With rev-vdW-DF2//r²SCAN+rVV10, we obtain for Pt(MeCp)Me3 adsorbed on a free monolayer of MoS2 (molecular adsorption, coverage 0.72 nm⁻²) (remark: not checked against measurements) an E_ad (negative values indicate attraction to the surface) of -0.54 eV. Calculations on WF6 on clean monoclinic HfO2(-111) (molecular adsorption, coverage 0.76 nm⁻²) with r²SCAN+rVV10 (remark: not checked against measurements; at best metastable, as a reacted form is lower in r2SCAN+rVV10) yield an E_ad (negative values indicate attraction to the surface) of -2.70 eV. Calculations on Mo(NMe2)4 adsorbed on dried amorphous SiO2, with strained, exposed Si and 1.4 free OH per nm² (molecular adsorption, coverage 0.69 nm⁻²) with HSE06-D3//r²SCAN+rVV10 (remark: the same calculation in r2SCAN+rVV10 missed its lab check; not fully relaxed; one small patch, and a learned potential made the glass; the surface is metastable, as it has a lower form; at best metastable, as a reacted form is lower in r2SCAN+rVV10) yield an E_ad (negative values indicate attraction to the surface) of -2.20 eV. With r²SCAN+rVV10 in VASP, we obtain for CO2 on amorphous Al2O3 (7.2 F per nm²) (molecular adsorption, coverage 0.90 nm⁻²) (remark: not checked against measurements; one small patch, and a learned potential made the glass; the surface is metastable, as it has a lower form) an E_ad (negative values indicate attraction to the surface) of -0.58 eV. With ωB97M-V//r²SCAN+rVV10, we obtain for Si(100)-(2×1) with one H on each dimer atom and adsorbed NH2 (molecular adsorption, coverage 0.85 nm⁻²) (remark: not checked against measurements; at best metastable, as a reacted form is lower in r2SCAN+rVV10; a bond of the surface opens) an E_ad (negative values indicate attraction to the surface) of -1.76 eV. Calculations on MeSH adsorbed on bare RuAl(110) (coverage 1.00 per nm², intact) with rev-vdW-DF2 (remark: the same calculation in r2SCAN+rVV10 missed its lab check; at best metastable, as a reacted form is lower in r2SCAN+rVV10) yield an E_ad (negative values indicate attraction to the surface) of -1.54 eV. With optB88-vdW//rev-vdW-DF2, we obtain for molecularly adsorbed H(acac) on Ru(0001) (Hacac: acetylacetone (enol)) (remark: the same calculation in rev-vdW-DF2 missed its lab check) an adsorption energy, with more negative values meaning stronger binding of -1.73 eV and a formation energy E_f with respect to gaseous CH4, H2O and H2 of 3.49 eV. With rev-vdW-DF2, we obtain for Ta(N(CH3)2)5 adsorbed on Si-terminated TaSi2(10-12) (remark: this method missed its lab check) an adsorption energy, with more negative values meaning stronger binding of -0.98 eV and a formation energy referenced to solid Ta and gas-phase CH4, NH3 and H2 of 7.53 eV. Calculations on the GeH4/anatase TiO2(101) adsorption system with a bare substrate (molecular adsorption, coverage 0.86 nm⁻²) with rev-vdW-DF2//r²SCAN+rVV10 (remark: not checked against measurements) yield an E_ad (negative values indicate attraction to the surface) of -0.29 eV. Calculations on AlCpI2 adsorbed on Al/Rh-terminated RhAl(110) with r²SCAN+rVV10//rev-vdW-DF2 (remark: the same calculation in rev-vdW-DF2 missed its lab check; some starts fell apart, so it may be short-lived) yield an adsorption energy, with more negative values meaning stronger binding of -3.50 eV and a formation energy referenced to solid Al and gas-phase CH4, HI and H2 of 0.94 eV. With RPBE//rev-vdW-DF2, we obtain for HiPr-amd adsorbed on Ni/Si-terminated NiSi(111) (HiPr-amd: N,N'-diisopropylacetamidine) (remark: the same calculation in rev-vdW-DF2 missed its lab check) an adsorption energy, with more negative values meaning stronger binding of -0.24 eV and a formation energy E_f with respect to gaseous CH4, NH3 and H2 of 8.01 eV. Calculations on benzaldehyde adsorbed on bare Cu(111) (molecular adsorption, coverage 1.14 nm⁻²) with rev-vdW-DF2 (remark: the same calculation in r2SCAN+rVV10 missed its lab check) yield an E_ad (negative values indicate attraction to the surface) of -0.64 eV.